Computed values

| formula | space group | system | method | maximum displacement of a host atom from its unrelaxed position [Å] |
|---|---|---|---|---|
| cubic ScCoPdZn | F-43m | neutral interstitial O atom (O_i), 32 atoms per supercell | r2SCAN | 0.477 |